α-cristobalite SiO2(101) surface with a single-silanol density of 4.9 nm⁻², reaction O-Hf(NEtMe)3* + AcOH → O-Hf(NEtMe)2(OAc)* + HNEtMe (co-reactant's ligand exchange; following O-H* + Hf(NEtMe)4 → O-Hf(NEtMe)3* + HNEtMe; the grafted Hf is bonded to one O and one OH of the surface), 1.63 nm² cell; RPBE//r2SCAN+rVV10 (remark: not checked against measurements; other bonds change too); reaction energy with both reactants and products at infinite separation -1.76 eV; E_rxn with the gaseous product still adsorbed, relative to the separated reactants -0.63 eV
the reaction AlClF* → AlF* + Cl* on Al-terminated Al3Ta(110); r2SCAN+rVV10//rev-vdW-DF2 (remark: this method puts whole depositions too far uphill); reaction energy with each species adsorbed separately 0.79 eV
elementary step IrCl(CO)2* → Ir(CO)2* + Cl* on the Si-terminated (011) surface of IrSi (axes b < a < c); rev-vdW-DF2 (remark: this method puts whole depositions too far uphill); reaction energy with each species adsorbed separately -0.78 eV
dissociation of adsorbed CHNH2 into adsorbed CNH2 and H on Mo(110); RPBE//rev-vdW-DF2 (remark: not checked against measurements); reaction energy with each species adsorbed separately -0.54 eV